Computed values

According to HISS, N on O's site near the interface of amorphous SiO2 on amorphous InGaZnO4 (model 2) (within non-crystalline InGaZnO4, 6.4 Å from interface no. 1) (remark: one site in one model; includes a wider rearrangement of the stack; an unsure charge correction; the same calculation in HSE06 missed its lab check) has a thermodynamic charge-state transition energy (+4/-1) measured from the valence band top of amorphous InGaZnO4 of 2.19 eV.
At the HISS level, extra H atom at an interstitial site near the amorphous Al2O3/amorphous InGaZnO4 interface (4.5 Å deep in the amorphous InGaZnO4 measured from interface #1, number of bonds: 1 to O for charge +1 e, 1 to Ga for charge -1 e) (remark: one site in one model; one charge is only metastable; the H stays a proton, with its electrons on the stack's own atoms; its depth differs with its charge; the same calculation in HSE06 missed its lab check) shows a thermodynamic charge-state transition energy (+1/0) measured from the valence band top of amorphous InGaZnO4 of 4.92 eV.